DFT-PBEsol run on PtPd₂Zn₆ [C2/m, #12] finished: mass density = 10.69 g/cm3, mean nearest-neighbour distance = 2.566 angstrom, a = 8.872 angstrom, unit-cell edge length b = 3.838 angstrom, lattice parameter c = 7.971 angstrom, conventional-cell β = 113.7 °
DFT-r2SCAN run on V₃Ag₂ [I4/mmm, #139] finished: mass density = 8.229 g/cm3, mean nearest-neighbour distance = 2.626 angstrom, a = 3.022 angstrom, lattice parameter c = 16.28 angstrom, ⟨d⟩ from the V site to its 8 NNs = 2.597 angstrom
DFT-PBEsol run on Ti₂MnFe [P4/mmm, #123], ordering with P4/mmm symmetry, 33% of pairs unlike finished: mass density = 6.832 g/cm3, mean nearest-neighbour distance = 2.535 angstrom
DFT-r2SCAN run on Y₂Zr₂Se₃S₃ [Pm, #6] finished: mass density = 4.487 g/cm3, mean nearest-neighbour distance = 2.673 angstrom, a = 6.631 angstrom, unit-cell edge length b = 6.606 angstrom, lattice parameter c = 6.699 angstrom, conventional-cell β = 119.0 °
DFT-HSE06 run on Ba2PbTe3 [P-3m1] finished: mass density = 5.907 g/cm3, mean nearest-neighbour distance = 3.409 angstrom, a = 4.861 angstrom, lattice parameter c = 11.88 angstrom, ⟨d⟩ from the Pb site to its 6 NNs = 3.330 angstrom
DFT-r2SCAN run on silicon ditelluride [Pa3̄, #205] finished: mass density = 5.985 g/cm3, mean nearest-neighbour distance = 2.790 angstrom, a = 6.800 angstrom, ⟨d⟩ from the Si site to its 6 NNs = 2.790 angstrom; vs expt.: SiTe2 (phase not stated): density 4.39 g/cm³
rVV10 run on AuGaSeTe [R3m, #160] finished: mass density = 7.183 g/cm3, mean nearest-neighbour distance = 2.594 angstrom, a = 4.000 angstrom, lattice parameter c = 47.37 angstrom, ⟨d⟩ from the Au site to its 4 NNs = 2.705 angstrom
DFT-r2SCAN run on BaZnGa₂Ge [F222, #22], F222 ordering finished: mass density = 6.206 g/cm3, mean nearest-neighbour distance = 2.792 angstrom, a = 6.493 angstrom, unit-cell edge length b = 10.54 angstrom, lattice parameter c = 19.45 angstrom
DFT-r2SCAN run on zinc indate [Cmcm, #63] finished: mass density = 7.249 g/cm3, mean nearest-neighbour distance = 2.134 angstrom, a = 3.084 angstrom, unit-cell edge length b = 10.30 angstrom, lattice parameter c = 10.36 angstrom, ⟨d⟩ from the In site to its 6 NNs = 2.186 angstrom
DFT-PBEsol run on Cr3Cu [P63/mmc] finished: mass density = 8.028 g/cm3, mean nearest-neighbour distance = 2.428 angstrom, a = 5.078 angstrom, lattice parameter c = 4.066 angstrom, ⟨d⟩ from the Cu site to its 14 NNs = 2.695 angstrom
DFT-PBEsol run on Ag₃Zn [Pm3̄m, #221] finished: mass density = 10.10 g/cm3, mean nearest-neighbour distance = 2.828 angstrom, a = 3.999 angstrom, ⟨d⟩ from the Zn site to its 12 NNs = 2.828 angstrom
DFT-PBEsol run on Fe₄Pd₃ [I4/mmm, #139] finished: mass density = 9.938 g/cm3, mean nearest-neighbour distance = 2.616 angstrom, a = 2.645 angstrom, lattice parameter c = 25.92 angstrom, ⟨d⟩ from the Pd site to its 8 NNs = 2.642 angstrom